Calculated properties

According to DFT (PBEsol), In diffusion along the Σ3(111)[1-10] symmetric tilt GB in fcc Cu (remark: the same calculation in r2SCAN missed its lab check) has an energy barrier for migration along [1-10] of the pair formed by In on a Cu site and a Cu vacancy of 0.82 eV and an energy barrier for migration along [11-2] of the pair formed by In on a Cu site and a Cu vacancy of 0.82 eV.